Simulation summary

| Compound | Space group | Case | Method | Remark | Result |
|---|---|---|---|---|---|
| zinc-blende SnGe | - | +1.5% isotropic strain within the (001) plane | PBEsol | - | electronic DOS in a window of about ±0.2 eV centered on the Fermi energy 0.053 states/eV per atom; energy difference ΔE with respect to the unstrained lattice 3.113 meV/atom; avg. in-plane stress (+ = tension) 1.188 GPa |
| HfRu2NiSi4 | Pm | +1% uniaxial strain along [001] | r2SCAN | - | electronic DOS in a window of about ±0.2 eV centered on the Fermi energy 0.297 states/eV per atom; energy difference ΔE with respect to the unstrained lattice 0.675 meV/atom; σ (uniaxial, tension positive) 1.549 GPa |
| antifluorite copper(I) telluride | - | - | RPBE | doubtful | electronic DOS in a window of about ±0.2 eV centered on the Fermi energy 0.046 states/eV per atom |
| Pd2Au3Ag | C2/m | +1% biaxial strain in the (001) plane | PBEsol | - | electronic DOS in a window of about ±0.2 eV centered on the Fermi energy 0.344 states/eV per atom; avg. in-plane stress (+ = tension) 2.288 GPa |
| SiSe₂ (silicon diselenide) | P6₃/mmc | - | PBEsol+D3 | - | electronic DOS in a window of about ±0.2 eV centered on the Fermi energy 0.388 states/eV per atom; total energy with respect to the Ibam structure 354.6 meV/atom |
| CoSBr | - | 2D sheet | LDA | - | electronic DOS in a window of about ±0.2 eV centered on the Fermi energy 0.317 states/eV per atom |
| ZrTiSiGe | Pm | at a pressure of 6 GPa | PBEsol | - | electronic DOS in a window of about ±0.2 eV centered on the Fermi energy 0.257 states/eV per atom |
| Ge2Ga2Se5 | P-3m1 | - | rev-vdW-DF2 | - | electronic DOS in a window of about ±0.2 eV centered on the Fermi energy 0.179 states/eV per atom |
| Cd2Mn2SeTe3 | P3m1 | +1% uniaxial strain along [1-100] | PBE | - | electronic DOS in a window of about ±0.2 eV centered on the Fermi energy 0.301 states/eV per atom; spin polarisation near the Fermi level -0.92 %; maximum site-projected spin moment 4.249 μ_B; energy difference ΔE with respect to the unstrained lattice 0.266 meV/atom; σ (uniaxial, tension positive) 0.334 GPa |
| YPtGa3 | I-4m2 | - | LAK | - | electronic DOS in a window of about ±0.2 eV centered on the Fermi energy 0.390 states/eV per atom |
| RbBiRu₂O₆ | P4/mmm | at the lattice parameters of KBiRu₂O₆ | revPBE | - | electronic DOS in a window of about ±0.2 eV centered on the Fermi energy 0.481 states/eV per atom |
| ZrAgZnC₂ | I4̄m2 | -0.8% isotropic strain within the (001) plane | PBEsol | - | electronic DOS in a window of about ±0.2 eV centered on the Fermi energy 0.419 states/eV per atom; energy difference ΔE with respect to the unstrained lattice 1.528 meV/atom; avg. in-plane stress (+ = tension) -1.687 GPa |
| Pd₄SiGe | P6̄m2 | at a pressure of 3 GPa | PBEsol | - | electronic DOS in a window of about ±0.2 eV centered on the Fermi energy 0.469 states/eV per atom |
| Mn₂ReCSn | P4/mmm | - | SCAN | - | electronic DOS in a window of about ±0.2 eV centered on the Fermi energy 0.560 states/eV per atom; spin polarisation near the Fermi level -70.52 %; maximum site-projected spin moment 2.820 μ_B |
| PbSi₄ | R3m | - | r2SCAN | - | electronic DOS in a window of about ±0.2 eV centered on the Fermi energy 0.105 states/eV per atom |
| B2 iron monosilicide | - | - | PBE | doubtful | electronic DOS in a window of about ±0.2 eV centered on the Fermi energy 0.190 states/eV per atom; mean Fermi speed 2.380 10⁵ m/s |